{"compound": "reaction Ru(C2H5)Cp(CO)2* + O* → Ru(cyclo[CCHCHCHCH])(C2H5)(CO)2* + OH* on Ru(0001)", "method": "harmonic transition-state theory on r2SCAN+rVV10//rev-vdW-DF2", "remark": "the same calculation in rev-vdW-DF2 missed its lab check on barriers; a ligand is bound by another atom than usual", "lg(k_rev/s⁻¹) at 300 °C, site-normalised, unit coverages": -6.3}
{"compound": "Al(CH₃)₂* + MoCl₅* → Al(CH₃)₂Cl* + MoCl₄* on Mo(111)", "method": "harmonic transition-state theory on r2SCAN+rVV10//rev-vdW-DF2", "remark": "the same calculation in rev-vdW-DF2 missed its lab check on barriers; no saddle was found on the path; further bonds break past the saddle", "lg(k_rev/s⁻¹) at 300 °C, site-normalised, unit coverages": 7.5}